Calculated properties

crystal & space group & system & functional & formation energy [eV] \\
\hline
AlLuNiRe & F-43m & neutral Al vacancy (V(Al)), 32-atom cell, from the pure elements & DFT-PBEsol & 4.81 \\